LiCrSe2 in R-3m
functional: OFR2
volume: 17.9 Å³ per atom

Mg2CdZnTe4 in Cm
functional: GGA-PBEsol
volume: 32.0 Å³ per atom

Gd2Au2In in #127
functional: HSEsol
net magnetic moment: 3.00 μB per atom

Li2MgCdSb2 in #115, on the lattice of Li2MgCdBi2
functional: PBEsol+D3(BJ)
hole mass (harmonic mean over directions): 0.159 m_e

Ru4Rh2NiAl7 in C2/m, at 9 GPa
functional: HSE
density of states within about 0.4 eV of the Fermi level: 0.190 states/eV per atom

MgPtO3 in #182
functional: r²SCAN
remark: doubtful
mean electron effective mass: 1.31 electron masses

HfZrSe2Te2 in #12
functional: rVV10
lattice constant a: 14.64 Å
lattice constant b: 3.902 Å
lattice constant c: 6.755 Å
density: 6.497 g/cm³
mean distance to the nearest neighbour: 2.778 Å
β of the conventional cell: 115.2 °

Sc2CdGeO5 in #156
functional: rev-vdW-DF2
mean electron effective mass: 0.56 electron masses

Zr2TiS4Se2 in #156, +2% uniaxial strain along [11-20]
functional: rev-vdW-DF2
energy relative to the unstrained cell: 2.874 meV/atom
uniaxial stress, positive in tension: 2.184 GPa

CoPdNiSi6 in #156
functional: OFR2
formation energy: -0.35 eV per atom

OsAsP in #10
functional: r²SCAN
volume: 15.9 Å³ per atom

Co3NiAl2 in #8
functional: OFR2
remark: doubtful: it includes the strain energy of another functional's geometry
formation energy: -0.20 eV per atom

Mn3Sn in Fm-3m
functional: r2SCAN+rVV10
remark: not the ground state
net magnetic moment: 2.74 μB per atom

CdGd3O in R-3m, -2% uniaxial strain along [0001]
functional: GGA-PBEsol
remark: doubtful: the average over energy may be far from the value at the Fermi level itself, and can even change the other way
density of states within about 0.4 eV of the Fermi level: 1.101 states/eV per atom

UNiGa5 in #123
functional: HSE
remark: not the ground state; doubtful
largest spin moment on one atom: 1.932 μB

rock salt barium sulfide in #225, +0.8% biaxial strain in the (111) plane
functional: HSE
computed band gap: 3.10 eV
expt.: unstrained BaS (Fm-3m): band gap = 3.78 eV

Sr2MgPd4Sb3 in #115
functional: vdW-DF-cx
density of states within about 0.2 eV of the Fermi level: 0.420 states/eV per atom

WMoS3Se, sheet
functional: mTASK
mean electron effective mass: 0.37 electron masses

In2Ga3As3Sb2 in #160, -0.75% uniaxial strain along [0001]
functional: PET-OMat-S+D3(BJ) (machine-learned potential)
volume: 27.5 Å³ per atom

In2Ga2S3Se in #160
functional: HSE06+D3(BJ)
remark: doubtful
mean electron effective mass: 0.17 electron masses

GdY3Ti4O12 in #6
functional: GGA-PBEsol
remark: not the ground state
formation energy: -3.31 eV per atom

Ga2Se3S2 in #8
functional: r²SCAN
shear modulus (Hill average): 24.02 GPa
Young's modulus (Hill average): 54.20 GPa
Poisson's ratio (Hill average): 0.128
longitudinal speed of sound in a polycrystal: 3.588 km/s
transverse speed of sound in a polycrystal: 2.344 km/s

Ag8CuSn3 in #156
functional: HISS
volume: 19.7 Å³ per atom

thallium hexafluoroantimonate (TlSbF6) in #148
functional: r²SCAN
transverse speed of sound in a polycrystal: 1.302 km/s
elastic Debye temperature: 172.5 K